DFT results

formula	space group	theory	ΔE$_{f}$ [eV/atom]
GaCo$_{3}$Ti$_{2}$	R$\bar{3}$m	r2SCAN	-0.26